According to r²SCAN, interfacial Co at coincident Cu(001)/TiN(001) (solute on an Cu site 1.3 Å from the interface, one per 0.83 nm², 13:9 cell match, 33.7° rotation, TiN strain 1.5% and 1.5%) (remark: not checked against measurements; an idealized interface, with no sites tried inside the TiN) has an E_seg relative to a substitutional site in bulk Cu (negative if bound) of -0.24 eV. At the r²SCAN level, Co at the Σ13 (431)[-111] symmetric tilt grain boundary in fcc Cu (substituting for Cu 1.6 Å from the boundary plane, one solute atom per 0.98 nm²) (remark: this method missed its lab check) shows an E_seg relative to a substitutional site in bulk Cu (negative if bound) of 0.00 eV. At the RPBE level, Mg at the coincidence interface of Cu(111) with β-Si3N4(0001) (one solute atom per 0.50 nm², matched at 9:1 surface cells, rotated by 0°, Si3N4 strained by -0.3% and -0.3%) (remark: not checked against measurements; an idealized interface, with no sites tried inside the Si3N4) shows a minimum segregation energy over all sites, relative to a substitutional site in bulk Cu (negative if bound) of -0.78 eV. According to r²SCAN, P at the coincidence interface of Cu(111) with bcc Ta(110) (substituting on the most open Cu site, one solute atom per 0.78 nm², matched at 14:10 surface cells, rotated by 10.2°, Ta strained by 3.1% and -2.7%) (remark: not checked against measurements; an idealized interface, with no sites tried inside the Ta) has an E_seg relative to a substitutional site in bulk Cu (negative if bound) of -0.78 eV. At the r²SCAN level, Zn at the Cu/TaN coincidence phase boundary, (111) plane of Cu against the N-terminated (0001) plane of WC-type TaN (solute on an Cu site 2.9 Å from the interface, one per 0.66 nm², 4:3 cell match, 30° rotation, TaN strain -0.6% and -0.6%) (remark: not checked against measurements; an idealized interface, with no sites tried inside the TaN) shows an E_seg relative to a substitutional site in bulk Cu (negative if bound) of 0.00 eV. According to r²SCAN, cobalt at the coincidence interface of copper (111) with silicon-terminated 3C-SiC(111) (substituting on the most compressed Cu site, one solute atom per 0.72 nm², matched at 13:9 surface cells, rotated by 13.9°, SiC strained by -1.4% and -1.4%) (remark: not checked against measurements; an idealized interface, with no sites tried inside the SiC) has an E_seg relative to a substitutional site in bulk Cu (negative if bound) of 0.02 eV.